trigonal Lu3Zr3B2S4 (P-3m1, no. 164), spin-unpolarized by GGA-PBE => bulk modulus 116 GPa
orthorhombic GdVB4 (Cmmm, no. 65) by r²SCAN => bulk modulus 208 GPa
monoclinic CrReO4 (C2/m, no. 12) by r²SCAN+U => bulk modulus 247 GPa
HfZrNi (P4/mbm) by GGA-PBE => bulk modulus 125 GPa
Eu2Pd4Pt2B (Imm2) by r²SCAN => bulk modulus 138 GPa
cubic perovskite KPaO3 by r²SCAN => bulk modulus 144 GPa
cubic CeScCo4 (F-43m, no. 216) by GGA-PBE => bulk modulus 147 GPa
cubic Fr2CdNiF6 (Fm-3m, no. 225) by r²SCAN+U => bulk modulus 73 GPa
antiperovskite Sr3BiN by r²SCAN => bulk modulus 48 GPa
triclinic KCrVO6 (P-1, no. 2) by r²SCAN+rVV10 => bulk modulus 33 GPa
monoclinic ordered Ga0.5Al0.5BO3 (C2, no. 5) by r²SCAN => bulk modulus 221 GPa
orthorhombic Y2Ni2In (Immm, no. 71) by r²SCAN => bulk modulus 91 GPa
cubic Sc2OsCu (Fm-3m, no. 225) by r²SCAN => bulk modulus 136 GPa
orthorhombic MoReOs (Ama2, no. 40) by r²SCAN => bulk modulus 350 GPa
Eu2IBrF2 (P21/m) by r²SCAN+rVV10 => bulk modulus 29 GPa
rhombohedral RbLuTa2O7 (R3, no. 146) by r²SCAN => bulk modulus 19 GPa